First-principles data

We ran DD-PBE0 on HSE06 geometries on Hf on Zr's site next to Si on Zr's site in monoclinic ZrO2 [P21/c] (charge -1, spin 1/2, about C1 symmetry, nucleus: Zr with 7 O at 2.03 to 2.31 Å, 2.93 Å from the atom with the most spin) (remark: the isotropic part lacks core polarization) and found that its Zr-91 spin-dipolar hyperfine constant A_dip (A∥ = A_iso + 2A_dip) is -0.65 MHz.